First-principles data

DFT (r2SCAN) predicts that CuBa2O2Se (space group No. 12) has a V/N of 26.4 Å^3/atom. DFT (r2SCAN) gives FeAsTe (space group No. 14) a G of 99 GPa and an elastic modulus (E) of 232 GPa.